DFT results

Task: estimate the r2SCAN result for the V_Ni–N complex in trigonal Al3 Ni2 (P3̄m1) (N adjacent to 4 Al).
Answer: smallest ħω of the three localized N modes in a rigid host lattice 51 meV, second-lowest of the three local vibrational mode energies of N (host atoms fixed) 51 meV and highest of the three localised-mode energies of nitrogen (frozen host) 79 meV

Q: What does r2SCAN give for the V_C–N complex in trigonal C1 W2 (P3̄1m) (energetically most favorable C site, N adjacent to 6 W)?
A: The smallest ħω of the three localized N modes in a rigid host lattice is 59 meV, the second-lowest of the three local vibrational mode energies of N (host atoms fixed) is 71 meV and the highest of the three localised-mode energies of nitrogen (frozen host) is 71 meV.

Q: What does r2SCAN give for N migration by the interstitial mechanism in IrO2 (P42/mnm) (at rest N takes a site of O and pushes that atom out, at the highest saddle for diffusion in three dimensions, N next to 2 O and 2 Ir)?
A: The energy ħω of the lower of the two N modes transverse to the diffusion path (frozen lattice) is 63 meV and the upper local-mode energy ħω_⊥ of nitrogen transverse to the path (frozen host) is 78 meV.